rhombohedral perovskite LaAlO3, iron atom occupying an aluminum lattice site (Fe_Al), most stable configuration of each charge state / HSE06 (remark: the spin is unsure; not checked against measurements) / (1+/0) level relative to the valence band maximum 1.02 eV
W [Im-3m], vacancy-assisted diffusion of substitutional molybdenum on tungsten sites, path: the lowest for long-range travel / RPBE (remark: a rival form or path lies close; the same calculation in PBEsol missed its lab check) / activation volume for migration (positive when the barrier increases with pressure) 0.8 Å³ / lowest slope of migration energy vs. tensile biaxial strain in the (110) plane among hop orientations -71 meV/% / dE_m/dε for in-plane biaxial strain, (110) plane (ε > 0 in tension, max. over orientations) 36 meV/% / dE_m/dε (uniaxial stress ∥ [100], tensile ε > 0) -7 meV/%
clean tantalum (110) surface, ordered monolayer of the phosphonic acid C4H11O3P (R-PO(OH)2 → RPO3* + H2, R = butyl), surface density 5.21 molecules per nm², 2 in each cell / optB88-vdW on rev-vdW-DF2 geometries (remark: not checked against measurements; noisy by about 0.05 eV) / surface work function prior to functionalisation 4.99 eV
Ru [Fm-3m], in shear on (111) along [1-10], other stresses relaxed / r2SCAN (remark: past the first instability in r2SCAN) / strain normal to the shear plane at 10.5% shear strain 0.5 % / strain normal to the shear plane at 14% shear strain 0.9 % / strain normal to the shear plane at 17.5% shear strain 1.4 % / strain normal to the shear plane at 21% shear strain 2.0 % / strain normal to the shear plane at 24.5% shear strain 2.6 %
gas-phase dissociation LaCp2H → LaCpH + Cp / B2GP-PLYP-D3(BJ)//ωB97X-D3(BJ) (remark: not checked against measurements) / energy required to break the bond at T = 0 K 4.55 eV
ordered PbZr0.5Ti0.5O3 [R3m], lithium atom occupying a zirconium lattice site (Li_Zr) / DD-RSH-CAM / d_min(Li–O), q = 0 1.89 Å / off-centre displacement of the Li atom at charge 0 0.49 Å / d_min(Li–O), q = -3 1.97 Å / off-centre displacement of the Li atom at charge -3 0.09 Å
amorphous Ta2O5 with 4.7 OH/nm², reaction O-H* + AlCl3 → O-AlCl2* + HCl (first ligand exchange), 1.27 nm² simulation cell / RPBE//r2SCAN+rVV10 (remark: not checked against measurements; one patch of a glass that a learned potential made) / reaction energy ΔE, separated reactants → separated products -1.14 eV / energy of the separated products relative to the separated reactants, at the best site found -1.30 eV / product-complex energy relative to the separated reactants (products adsorbed, not yet desorbed) -1.13 eV / energy cost of desorbing the gaseous product from the surface -0.01 eV
a shorted capacitor of polar (Pca21) Hf0.5Zr0.5O2 (001) between W(110) electrodes, 8 cation planes thick, ordered alloy, bcc W strained to fit the film, abrupt single-domain model, polarization counted from cubic fluorite, with 1 O added for each outermost cation at its top interface / r2SCAN+rVV10 (remark: not checked against measurements; such voltages were far off in lab checks, mostly with the wrong sign) / built-in bias Vbi (TE minus BE electron barrier, D = 0) -0.03 V
hydroxylated β-Ga2O3(010), with 5.8 terminal OH and 5.8 bridging OH per nm², reaction OH* + MeOH → OMe* + H2O (surface group's replacement), 1.37 nm² cell / r2SCAN+rVV10 (remark: not checked against measurements) / adsorption energy prior to reaction, negative for binding -1.04 eV / reaction energy ΔE, separated reactants → separated products 0.00 eV / product-complex energy relative to the separated reactants (products adsorbed, not yet desorbed) -0.64 eV / energy cost of desorbing the gaseous product from the surface 0.64 eV
ordered In0.75Al0.25As [P-43m], iridium atom occupying an aluminum lattice site (Ir_Al), chemically ordered alloy / DD-RSH-CAM (remark: a charge may not be stable) / highest stable charge state 2 e
monoclinic ZrO2(001) hydroxylated to 7.5 bridging OH/nm², reaction O-H* + WF6 → O-WF5* + HF (first ligand exchange), computational cell spanning 1.07 nm^2 / transition-state theory on r2SCAN+rVV10 (remark: this method missed its lab check on barriers) / decadic logarithm of the unimolecular rate constant (s⁻¹) for reaction of the adsorbed complex at 100 °C 1.3 / decadic logarithm of the unimolecular rate constant (s⁻¹) for reaction of the adsorbed complex at 200 °C 3.6 / decadic logarithm of the unimolecular rate constant (s⁻¹) for reaction of the adsorbed complex at 300 °C 5.1 / decadic logarithm of the unimolecular rate constant (s⁻¹) for reaction of the adsorbed complex at 400 °C 6.2
missing O atom with N added, near the boundary of amorphous Al2O3 on amorphous InGaZnO4, 6.6 angstroms inside the InGaZnO4 (amorphous) from interface 2 / HISS (remark: one site in one model; a metastable level in HSE06; includes a wider rearrangement of the stack; the same calculation in HSE06 missed its lab check) / ε(0/-1) − E_VBM, a-InGaZnO4 1.31 eV
gaseous CHFCl2, name: dichlorofluoromethane / binary-encounter-Bethe (BEB) theory on G0W0 levels//ωB97X-D3(BJ) (remark: not checked against measurements) / Maxwellian EII rate coefficient at kT_e = 2 eV 1.1e-16 m³/s / Maxwellian EII rate coefficient at kT_e = 3 eV 1.2e-15 m³/s / Maxwellian EII rate coefficient at kT_e = 5 eV 9.8e-15 m³/s / Maxwellian EII rate coefficient at kT_e = 10 eV 5.8e-14 m³/s
amorphous phase of In-Ga-Zn-O with 3:1:1 cation stoichiometry, In atom (bonded to 5 O; 2.43 Å from the defect) at interstitial H (charge -1; as a hydroxyl; nearest metals In at 2.4 Å, In at 2.7 Å, In at 2.7 Å, In at 3.0 Å and Ga at 3.2 Å) / LAK on r2SCAN geometries (remark: such values missed their lab check, which had only other elements; a learned potential made the glass; the structure isn't a minimum in HSE06; it may ionize in a larger cell; metals trap two of the electrons, and in HSE06 such forms are almost never as stable as charge +1) / ¹¹⁵In C_Q -251 MHz
monoclinic HfO2 [P21/c], barium atom occupying a hafnium lattice site neighboring a silicon atom occupying a hafnium lattice site (Ba_Hf–Si_Hf), most stable configuration of each charge state / DD-r2SCAN (remark: not checked against measurements) / Ω_rel for q = -2 with EF at the valence-band maximum 12.7 Å³ / defect relaxation volume in charge state -2 at EF = E_CBM 10.2 Å³ / rate of change of the formation energy with equibiaxial tensile strain in (001), charge -2, Fermi level at the top of the valence band -198 meV/% / strain sensitivity of the charged-state formation energy at the VBM, q = -2, uniaxial tensile stress along [100], signed per unit tensile strain -172 meV/%
gaseous ZrCl3(OSiH3), name: trichloro(siloxo)zirconium / G0W0@ωB97X-D3(BJ)//ωB97X-D3(BJ) (remark: not checked against measurements) / ionization energy of occupied level 7, counted from the highest, degenerate levels grouped 15.3 eV / ionization energy of occupied level 8, counted from the highest, degenerate levels grouped 18.8 eV / ionization energy of occupied level 9, counted from the highest, degenerate levels grouped 24.6 eV / ionization energy of occupied level 10, counted from the highest, degenerate levels grouped 30.2 eV / ionization energy of occupied level 11, counted from the highest, degenerate levels grouped 38.8 eV